Simulation summary

Within PBEsol on HSE06 geometries, a Si-on-C antisite defect complexed with a Ti-on-Si substitution (Si$_{\mathrm{C}}$–Ti$_{\mathrm{Si}}$) in 4H-SiC (4H polytype, charge -1, spin 1/2, on the quasi-cubic site of C and the quasi-cubic site of Si, about Cs symmetry, nucleus: Ti with 4 C at 1.98 to 2.36 Å and 3 Si at 2.35 to 2.64 Å, part of the defect and with the most spin) is found to have a net spin on the atom (in its Voronoi cell) of 0.442 electrons.
Within r²SCAN on HSE06 geometries, an Al-on-Y substitution complexed with interstitial O (Al$_{\mathrm{Y}}$–O$_{\mathrm{i}}$) in cubic Y$_2$O$_3$ (charge +1, spin 1/2, on the Y site with 6 O at a mean 2.28 Å, about C1 symmetry, nucleus: Y with 6 O at 2.22 to 2.36 Å, 2.32 Å from the atom with the most spin) (remark: this charge is never the stable one) is found to have a net spin on the atom (in its Voronoi cell) of -0.007 electrons.
Within HSE06 hybrid DFT, an Y-on-Al substitution complexed with a Zr-on-Al substitution (Y$_{\mathrm{Al}}$–Zr$_{\mathrm{Al}}$) in alpha-Al$_2$O$_3$ (charge -1, spin 1, about C1 symmetry, nucleus: Y with 6 O at 2.10 to 2.30 Å, part of the defect, 2.7 Å from the atom with the most spin) is found to have a net spin on the atom (in its Voronoi cell) of 0.313 electrons, a net s spin on the atom (in its PAW sphere) of 0.010 electrons, a net p spin on the atom (in its PAW sphere) of 0.056 electrons, a net d spin on the atom (in its PAW sphere) of 0.333 electrons and a net f spin on the atom (in its PAW sphere) of 0.024 electrons.
Within HSE06 hybrid DFT, an Au substitutional complexed with Cr at an interstitial site (Au$_{\mathrm{Si}}$–Cr$_{\mathrm{i}}$) in diamond cubic Si (charge +1, spin 1, about C3v symmetry, nucleus: Si with 3 Si at 2.33 Å and 1 Au at 2.36 Å, 4.95 Å from the atom with the most spin) (remark: may be spin-contaminated) is found to have a net spin on the atom (in its Voronoi cell) of -0.202 electrons, a net s spin on the atom (in its PAW sphere) of -0.004 electrons, a net p spin on the atom (in its PAW sphere) of -0.076 electrons and a net d spin on the atom (in its PAW sphere) of -0.006 electrons.
Within DD-PBE0 on HSE06 geometries, La on Hf's site next to Zr on Hf's site in HfO2 [Pca21] (charge 0, spin 1/2, about C1 symmetry, nucleus: Hf with 7 O at 2.03 to 2.26 Å, 4.01 Å from the atom with the most spin) (remark: a lower, rearranged state exists; the electron may be partly the host's own) is found to have a net spin on the atom (in its Voronoi cell) of 0.008 electrons.
A Fe-on-Ga substitution complexed with a Mg-on-Ga substitution (Fe$_{\mathrm{Ga}}$–Mg$_{\mathrm{Ga}}$) in β-Ga$_2$O$_3$ (charge 0, spin 2, on the Ga site with 6 O at a mean 2.00 Å and the Ga site with 6 O at a mean 2.00 Å, about C1 symmetry, nucleus: Fe with 6 O at 1.79 to 2.10 Å, part of the defect and with the most spin) was studied in HSE06 hybrid DFT, where its net spin on the atom (in its Voronoi cell) equals 3.631 electrons, its net s spin on the atom (in its PAW sphere) equals 0.016 electrons, its net p spin on the atom (in its PAW sphere) equals 0.024 electrons and its net d spin on the atom (in its PAW sphere) equals 3.564 electrons.
Within PBEsol on HSE06 geometries, a Ni-on-Zr substitution (Ni$_{\mathrm{Zr}}$) in monoclinic ZrO$_2$ (charge +2, spin 1, about C1 symmetry, nucleus: Ni with 6 O at 1.84 to 2.00 Å, part of the defect, 1.92 Å from the atom with the most spin) (remark: a lower, rearranged state exists) is found to have a net spin on the atom (in its Voronoi cell) of 0.034 electrons.
Within PBEsol on HSE06 geometries, the C–vacancy pair (C$_{\mathrm{Ge}}$–V$_{\mathrm{Ge}}$) in diamond-cubic Ge [Fd$\bar{3}$m] (at the measured lattice, charge -3, spin 1/2, about Cs symmetry, nucleus: Ge with 4 Ge at 2.45 to 2.46 Å, 5.81 Å from the atom with the most spin) is found to have a net spin on the atom (in its Voronoi cell) of 0.009 electrons.
A Si-on-As substitution complexed with a Ga monovacancy (Si$_{\mathrm{As}}$–V$_{\mathrm{Ga}}$) in cubic GaAs (charge -1, spin 1/2, about Cs symmetry, nucleus: Ga with 4 As at 2.45 to 2.48 Å, 6.04 Å from the atom with the most spin, mean of 2 alike) was studied in DD-PBE0 on HSE06 geometries (remark: this charge is never the stable one), where its net spin on the atom (in its Voronoi cell) equals 0.017 electrons.
Within r²SCAN on HSE06 geometries, an oxygen divacancy (V$_{\mathrm{O}}$–V$_{\mathrm{O}}$) in zircon (ZrSiO$_4$) (charge +1, spin 1/2, about C2v symmetry, nucleus: Zr with 6 O at 2.11 to 2.23 Å, 2.95 Å from the atom with the most spin) is found to have a net spin on the atom (in its Voronoi cell) of 0.142 electrons.
A Pt-on-Ti substitution (Pt$_{\mathrm{Ti}}$) in rutile (TiO$_2$) (charge -1, spin 1/2, about D2h symmetry, nucleus: Ti with 6 O at 1.88 to 1.99 Å, 3.58 Å from the atom with the most spin, mean of 4 alike) was studied in DD-PBE0 on HSE06 geometries, where its net spin on the atom (in its Voronoi cell) equals 0.088 electrons.
Within HSE06 hybrid DFT, a C-on-Si substitution complexed with a Hf-on-Si substitution (C$_{\mathrm{Si}}$–Hf$_{\mathrm{Si}}$) in alpha-quartz SiO$_2$ (charge +1, spin 1/2, about C1 symmetry, nucleus: Si with 4 O at 1.61 to 1.62 Å, 3.94 Å from the atom with the most spin) is found to have a net spin on the atom (in its Voronoi cell) of 0.000 electrons.
Within DD-PBE0 on HSE06 geometries, a Sn-on-In substitution complexed with a P monovacancy (Sn$_{\mathrm{In}}$–V$_{\mathrm{P}}$) in zincblende InP [F$\bar{4}$3m] (charge +1, spin 1/2, about Cs symmetry, nucleus: Sn with 3 P at 2.61 Å, part of the defect, 3.85 Å from the atom with the most spin) (remark: this charge is never the stable one) is found to have a net spin on the atom (in its Voronoi cell) of 0.106 electrons.
A Hf-on-In substitution complexed with interstitial O (Hf$_{\mathrm{In}}$–O$_{\mathrm{i}}$) in bixbyite In$_2$O$_3$ (charge 0, spin 1/2, on the In site with 6 O at a mean 2.19 Å, about C1 symmetry, nucleus: Hf with 7 O at 2.01 to 2.21 Å, part of the defect, 2.01 Å from the atom with the most spin) was studied in DD-PBE0 on HSE06 geometries (remark: this charge is never the stable one), where its net spin on the atom (in its Voronoi cell) equals -0.018 electrons.
Within PBEsol on HSE06 geometries, an Y-on-La substitution complexed with an O monovacancy (Y$_{\mathrm{La}}$–V$_{\mathrm{O}}$) in hexagonal La$_2$O$_3$ (charge -1, spin 1/2, on the O site with 6 La at a mean 2.73 Å, about C1 symmetry, nucleus: La with 7 O at 2.35 to 2.83 Å, 3.84 Å from the atom with the most spin) (remark: this charge is never the stable one; the defect's images may have set the spin's place) is found to have a net spin on the atom (in its Voronoi cell) of 0.067 electrons.
A W-on-Ti substitution (W$_{\mathrm{Ti}}$) in tetragonal SrTiO$_3$ (charge +1, spin 1/2, about C1 symmetry, nucleus: Ti with 6 O at 1.89 to 2.00 Å, 3.92 Å from the atom with the most spin) was studied in HSE06 hybrid DFT (remark: some of the distortion may be the host's own), where its net spin on the atom (in its Voronoi cell) equals 0.072 electrons, its net s spin on the atom (in its PAW sphere) equals 0.001 electrons, its net p spin on the atom (in its PAW sphere) equals 0.001 electrons and its net d spin on the atom (in its PAW sphere) equals 0.071 electrons.
Sc on Si's site in Si2N2O [Cmc21] (charge +1, spin 1, about C1 symmetry, nucleus: Si with 1 O at 1.61 Å and 3 N at 1.71 to 1.75 Å, 1.75 Å from the atom with the most spin) was studied in DD-PBE0 on HSE06 geometries, where its net spin on the atom (in its Voronoi cell) equals -0.004 electrons.
Within DD-PBE0 on HSE06 geometries, a Ni-on-Sn substitution (Ni$_{\mathrm{Sn}}$) in rutile SnO$_2$ [P4$_2$/mnm] (charge -1, spin 3/2, about D2h symmetry, nucleus: Sn with 6 O at 2.06 to 2.07 Å, 5.74 Å from the atom with the most spin, mean of 8 alike) (remark: the ground state is unsure) is found to have a net spin on the atom (in its Voronoi cell) of 0.000 electrons.
A Si-on-Hf substitution complexed with a Sr-on-Hf substitution (Si$_{\mathrm{Hf}}$–Sr$_{\mathrm{Hf}}$) in Hf1 O4 Zr1 [Pc] (polar orthorhombic phase, Hf and Zr in alternate (001) planes, charge -1, spin 1/2, about C1 symmetry, nucleus: Hf with 7 O at 2.07 to 2.21 Å, 2.14 Å from the atom with the most spin) was studied in HSE06 hybrid DFT (remark: this charge is never the stable one), where its net spin on the atom (in its Voronoi cell) equals -0.008 electrons, its net p spin on the atom (in its PAW sphere) equals -0.001 electrons and its net d spin on the atom (in its PAW sphere) equals -0.008 electrons.